DFT results

pyrite-type PdN2, point defect S(N), sublattice concentration 1/32 | MACE-MPA-0 (machine-learned potential) | substitution energy: -0.12 eV
Sc2Sb2S3Se3 (R3m), N substituting for S (site 1 of 3), 1 in 12 | r²SCAN+D3(BJ) (remark: doubtful) | substitution energy: 2.66 eV
G-phase MnAl12, point defect Ta(Mn), sublattice concentration 1/4 | r²SCAN-L | substitution energy: 0.58 eV
Ca2FeN2 (C2/m), P substituting for N (next to 2 Fe), 1 in 12 | DFT-PBEsol (remark: not the ground state) | substitution energy: 0.78 eV